Task: estimate the PBEsol result for the close-packed A-step edge (square microfacet) on the (111) face of nickel (space group No. 225) (non-reconstructed (112) vicinal slab, 1 ML step height, 5.7 Å terrace width).
Answer: drop in ledge energy per repeat length on geometry optimization 47 meV, excess broken bonds over the flat terrace per repeat unit of the step edge (bond length ≤ 2.94 Å) 2, repeat distance along the step 2.45 Å and step height h 2.00 Å

Q: What does PBEsol give for the close-packed A-type step (square microfacet) on the Ti-terminated (111) surface of titanium mononitride (space group No. 225) (single-layer unreconstructed step on the (112) vicinal, terrace width 6.9 Å, second most stable termination in PBEsol at mid-range chemical potentials, lowest-CN site Ti (CN = 3), ΔN_N = +0.33 per period relative to the stoichiometric crystal and terraces)?
A: The drop in ledge energy per repeat length on geometry optimization is 246 meV, the excess broken bonds over the flat terrace per repeat unit of the step edge (bond length ≤ 2.53 Å) is 0.00, the repeat distance along the step is 2.98 Å and the step height h is 2.43 Å.